formula  case  theory  remark  result
gaseous BMe2(SMe)  name: (methanethiolato)dimethylborane  ωB97X-D3(BJ)  -  r(B-C) (center to ligand) 1.574 angstrom; interatomic distance d(B-S) 1.788 angstrom; ∠C–B–C 122 degrees; minimum bond angle θ(C–B–S) 116 degrees; largest C–B–S bond angle 122 degrees
wurtzite CoO(0001) with 5.7 bridging OH per nm² (a model of cobalt's native oxide)  reaction [C6H6N]* + HfCl4 → Cl* + [C6H6N]HfCl3* at a full inhibitor layer of aniline (bound by aniline + OH* → C6H6N* + H2O; 3.6 per nm²), less one molecule per cell,, 1.40 nm² cell, gas at 10 Pa  transition-state theory on r2SCAN+rVV10  not checked against measurements; no saddle was found; the product can fall back, so it assumes a further step that takes 1 s; the products lie above the transition state; with estimated vibrations  log10(net TOF / s⁻¹) at 150 °C, without competing reactions -6.6; log10(net TOF / s⁻¹) at 250 °C, without competing reactions -5.1; log10(net TOF / s⁻¹) at 350 °C, without competing reactions -4.1